formula	symmetry	functional	V/N [Å³/atom]
La<sub>4</sub>SnCSb	No. 63	r2SCAN	31.3